Crystal  Symmetry  Theory  Calculated band gap [eV]
ScNi₂Al₅  Immm  r2SCAN  0.00